{"compound": "orthorhombic CoNi₂Si₆", "space_group": "Immm, #71", "system": "pair: Co Ni", "method": "PET-OMATPES, in a cluster expansion on structures that the potential relaxed and DFT didn't", "remark": "not scaled to DFT", "antisite fraction at 1000 K (MLIP cluster expansion scaled to DFT) [%]": 66.7, "E_ord (MLIP-CE, scaled to DFT) [meV atom⁻¹]": 4}